First-principles data

CoCl₂(101̄4) surface, top Co atom (originally bonded to 5 Cl) carrying 1 CH3 (the surface has 1 Cl fewer), 1.49 nm² cell | r2SCAN+rVV10 (remark: another spin state is close in energy) | Bader charge q of the cobalt atom: 1.17 e | net Bader charge of all ligands: -0.44 e | outward displacement of the Co atom: 0.02 Å | shortest surface bond of the Co atom: 2.34 Å | number of bonds still linking the Co atom to the surface: 3
GeAsSe (space group Pnna), interstitial Co | r2SCAN+rVV10 | net atomic charge of Co from Bader analysis, defect charge state +2: 0.83 e | net atomic charge of Co from Bader analysis, defect charge state +1: 0.53 e | net atomic charge of Co from Bader analysis, defect charge state 0: 0.25 e | net atomic charge of Co from Bader analysis, defect charge state -1: 0.01 e
rock salt magnesium oxide, Co_{Mg} | r²SCAN | net atomic charge of Co from Bader analysis, defect charge state +2: 1.64 e | net atomic charge of Co from Bader analysis, defect charge state +1: 1.43 e | net atomic charge of Co from Bader analysis, defect charge state 0: 1.28 e | net atomic charge of Co from Bader analysis, defect charge state -1: 0.68 e
beta-molybdenum disilicide (space group P6₂22), Coᵢ | r²SCAN (remark: may be far off, from a poor partition) | net atomic charge of Co from Bader analysis, defect charge state -1: -2.51 e
CoO(100) at zero adsorbate coverage, top Co atom (originally bonded to 5 O) carrying 1 acac (the surface has 1 H on its O atoms), 1.42 nm² cell | r2SCAN+rVV10 | Bader charge q of the cobalt atom: 1.35 e | net Bader charge of all ligands: -0.75 e | outward displacement of the Co atom: 0.10 Å | shortest surface bond of the Co atom: 2.10 Å | number of bonds still linking the Co atom to the surface: 4
Mo-substitutional Co in freestanding ML 2H-MoSe₂ | HSE06 (remark: such sites, shapes and spins missed their lab check) | net Bader charge of Co in the -2 charge state: 0.82 e
anatase TiO2 (space group I41/amd), interstitial Co | r²SCAN (remark: this charge state isn't settled) | net atomic charge of Co from Bader analysis, defect charge state +5: 1.67 e | net atomic charge of Co from Bader analysis, defect charge state +4: 1.68 e
In3AlAs4 (space group P-43m), Co on Al's site, an ordered alloy | r2SCAN+rVV10 | net atomic charge of Co from Bader analysis, defect charge state -1: 0.58 e
diamond cubic silicon (space group Fd3̄m), Co_{Si} | r²SCAN (remark: may be far off, from a poor partition) | net atomic charge of Co from Bader analysis, defect charge state +1: -0.54 e | net atomic charge of Co from Bader analysis, defect charge state 0: -0.50 e
Co(0001) with an adatom, added Co atom (originally bonded to 3 Co), 1.31 nm² cell | r2SCAN+rVV10 | Bader charge q of the cobalt atom: 0.11 e | shortest surface bond of the Co atom: 2.24 Å
2H-molybdenum disulphide, Co_{Mo} | r2SCAN+rVV10 | net atomic charge of Co from Bader analysis, defect charge state 0: 0.75 e | net atomic charge of Co from Bader analysis, defect charge state -2: 0.90 e
4H-silicon carbide (space group P6₃mc), Co_{C}, on the 2a site with 4 Si neighbours at a mean 1.89 Å | r²SCAN | net atomic charge of Co from Bader analysis, defect charge state +2: -0.65 e | net atomic charge of Co from Bader analysis, defect charge state +1: -1.12 e | net atomic charge of Co from Bader analysis, defect charge state 0: -1.04 e | net atomic charge of Co from Bader analysis, defect charge state -1: -1.09 e
Ta3N5 (space group Cmcm), interstitial Co | r²SCAN (remark: this charge state isn't settled) | net atomic charge of Co from Bader analysis, defect charge state +2: 0.94 e
alpha-aluminium fluoride (space group R3̄c), Coᵢ | r²SCAN | net atomic charge of Co from Bader analysis, defect charge state +2: 1.55 e | net atomic charge of Co from Bader analysis, defect charge state +1: 0.86 e | net atomic charge of Co from Bader analysis, defect charge state -1: -0.43 e | net atomic charge of Co from Bader analysis, defect charge state -2: -1.03 e
monoclinic ScAl₇N₈ (space group Cm), Co_{Sc}, an ordered alloy | r²SCAN | net atomic charge of Co from Bader analysis, defect charge state +2: 1.31 e | net atomic charge of Co from Bader analysis, defect charge state 0: 1.34 e | net atomic charge of Co from Bader analysis, defect charge state -1: 1.07 e
beta-gallium(III) oxide (space group C2/m), Coᵢ | r²SCAN | net atomic charge of Co from Bader analysis, defect charge state +4: 1.69 e | net atomic charge of Co from Bader analysis, defect charge state +3: 1.64 e | net atomic charge of Co from Bader analysis, defect charge state +2: 1.18 e | net atomic charge of Co from Bader analysis, defect charge state +1: 0.73 e | net atomic charge of Co from Bader analysis, defect charge state 0: 0.45 e
wurtzite cadmium sulphide (space group P6₃mc), Coᵢ | r2SCAN+rVV10 | net atomic charge of Co from Bader analysis, defect charge state +2: 0.88 e | net atomic charge of Co from Bader analysis, defect charge state +1: 0.56 e
ZnTe (space group F-43m), Co on Zn's site | r2SCAN+rVV10 | net atomic charge of Co from Bader analysis, defect charge state 0: 0.59 e | net atomic charge of Co from Bader analysis, defect charge state -1: 0.35 e
zinc blende aluminum arsenide, Coᵢ | r²SCAN (remark: this charge state isn't settled) | net atomic charge of Co from Bader analysis, defect charge state 0: -0.26 e
tetragonal GeSi₃ (space group P4̄m2), Co_{Si}, an ordered alloy, on the 1c site with 4 Si neighbours at a mean 2.36 Å | r²SCAN (remark: this charge state isn't settled; may be far off, from a poor partition) | net atomic charge of Co from Bader analysis, defect charge state -1: -0.72 e